First-principles data

With PBE, we obtain for Eu$_2$SSe (space group R$\bar{3}$m) a cell parameter a of 4.216 angstrom, a lattice parameter c of 20.70 angstrom, a theoretical density of 6.489 g/cc and a mean nearest-neighbour (NN) spacing of 2.963 angstrom.
Calculations on yttrium scandium aluminum nitride (YSc$_2$AlN$_4$) (space group I$\bar{4}$m2) with PBE yield a cell parameter a of 4.590 angstrom, a lattice parameter c of 8.973 angstrom, a theoretical density of 4.599 g/cc, a mean nearest-neighbour (NN) spacing of 2.191 angstrom, a d$_{min}$(Y–first shell) of 2.297 angstrom and a first-shell Y bond distance (max.) of 2.315 angstrom.
With PBEsol, we obtain for alpha-quartz-type CO$_2$ a cell parameter a of 4.028 angstrom, a lattice parameter c of 4.593 angstrom, a theoretical density of 3.397 g/cc and a mean nearest-neighbour (NN) spacing of 1.394 angstrom. Experimentally, CO2 (solid, Pa-3) has a density of 1.607 g/cm³ (163 K).
Calculations on Ge$_{13}$Si$_3$ (space group Cm) with PBEsol yield a cell parameter a of 13.10 angstrom, a b-axis lattice constant of 7.937 angstrom, a lattice parameter c of 9.494 angstrom, a theoretical density of 4.779 g/cc, a mean nearest-neighbour (NN) spacing of 2.421 angstrom and an angle β between the conventional lattice vectors a and c of 133.6 degrees.